bare TiN(100), recoil ejection of N from the surface, kick along the outward normal to the N atom, which has 5 N-Ti bonds to the surface and is outermost, 0.71 nm² cell at 0 K, one trajectory after a recoil of 9.635 eV; r2SCAN molecular dynamics; peak retarding force on the recoiling nitrogen atom: 4.71 eV/Å; nitrogen height increase Δh at peak force: 1.60 Å; trajectory angle to the surface normal upon detachment of the nitrogen: 0 degrees; lateral KE of the ejected N as it comes clear: 0.00 eV; kinetic energy in the slab upon escape of the nitrogen atom: 0.81 eV; max. displacement in the slab as the N gets clear: 0.18 Å
rearranged form of bare β-Si3N4(0001), recoil ejection of N from the surface, kick 25° from the outward normal at a random open azimuth to the N atom, which has 2 N-Si bonds to the surface and is outermost, 1.50 nm² cell at 0 K, one trajectory after a recoil of 9.981 eV; r2SCAN molecular dynamics; peak retarding force on the recoiling nitrogen atom: 6.91 eV/Å; nitrogen height increase Δh at peak force: 1.02 Å; trajectory angle to the surface normal upon detachment of the nitrogen: 70 degrees; lateral KE of the ejected N as it comes clear: 1.06 eV; kinetic energy in the slab upon escape of the nitrogen atom: 0.90 eV; max. displacement in the slab as the N gets clear: 0.56 Å